[DFT-PBEsol] ScLaGeH in No. 139: net moment = 0.00 μB per atom
[G0W0 with spin-orbit coupling] delta-CdI2O6: computed band gap = 5.29 eV
[DFT (r2SCAN)] Ta4Sn4BaO15 in No. 8: computed band gap = 2.68 eV
[linear response in PBEsol] ThTc2 in P63/mmc: electron-phonon coupling λ = 0.71